Computed values

MgMnTa2Se6 [P21/m]; r²SCAN+rVV10; density: 7.10 g/cm^3; decomposition energy (negative if stable): 39 meV atom⁻¹; E_coh: 4.82 eV/atom; density of states at the Fermi level: 0.24 per eV per atom